Calculated properties

| formula | system | theory | remark | dopant solution energy (bixbyite Y2O3 consumed, monoclinic HfO2 formed) [eV per Y] | ΔE_vac(doped) − ΔE_vac(undoped) with ΔE_vac taken as dopant-side face minus far face [eV] |
|---|---|---|---|---|---|
| slab model of the monoclinic Hf0.5Zr0.5O2 (-111) surface (P21/c, free-standing, 6 cation layers) | Hf and Zr in alternate planes, 2×1 cell, bare, doped with 2 Y for Hf and 1 O vacancy per 88 Å² cell, dopants in the second cation layer | r2SCAN on r2SCAN+rVV10 geometries | not checked against measurements; includes a move of the O vacancy to the surface | 0.483 | -0.32 |